Simulation summary

Cu2HgSnSe2Te2 in Fmm2 (-1% uniaxial strain along [010]) was studied in optB88-vdW, where its density of states within about 0.2 eV of the Fermi energy equals 0.131 states/eV per atom, its ΔE vs. the undeformed cell equals 0.346 meV/atom and its axial stress under uniaxial loading (tensile positive) equals -0.436 GPa.

PtTiZr2 in P4/mmm (keeping the Zr2TiNi lattice) was studied in HSE06, where its density of states within about 0.2 eV of the Fermi energy equals 0.650 states/eV per atom and its mean Fermi speed equals 4.008 10⁵ m/s.